Computed values

[DFT-r2SCAN] Ga2Ti3 (#127): shear elastic modulus = 74.2 GPa, tensile modulus = 185 GPa, ν = 0.25, mass per unit volume = 5.71 g cm⁻³, bulk modulus = 121 GPa, elastic anisotropy index Aᵁ = 1.5
[r2SCAN+U] LiMn(HPO4)2 (P21212): dNN(H–O) = 1.01 Å, dNN(P–O) = 1.53 Å, dNN(Mn–O) = 1.91 Å, dNN(Li–O) = 2.01 Å
[DFT-r2SCAN] Ga9Pt2Tm3 (#71): ρλ figure of merit along the worst transport axis = 35.0 ×10⁻¹⁶ Ω m²
[r2SCAN+rVV10] InBi (P63/m): N(EF) = 0.52 per eV per atom
[DFT-HSE06] CuYBaTe3 (#63): theoretical Eg^dir = 1.50 eV, theoretical energy gap including spin-orbit interaction = 0.90 eV, theoretical smallest same-k valence-to-conduction gap with SOC = 1.30 eV
[DFT-r2SCAN] VRhPt2 (Ama2): dNN(Pt–Pt) = 2.68 Å, dNN(V–Rh) = 2.68 Å
[DFT-r2SCAN] TaNbAu4 (Cmmm): average Bader volume of Ta = 14.3 Å³, average Bader volume of Nb = 13.9 Å³, average Bader volume of Au = 19.1 Å³
[DFT-r2SCAN] Sn3YBa4O12 (#229): occupation n_5p per Ba atom = 5.9, barycentre of the filled part of the Ba 5p band referenced to the Fermi energy = -10.44 eV, occupation n_4d per Y atom = 1.4, barycentre of the filled part of the Y 4d band referenced to the Fermi energy = -2.26 eV, occupation n_5s per Sn atom = 0.6, barycentre of the filled part of the Sn 5s band referenced to the Fermi energy = -6.11 eV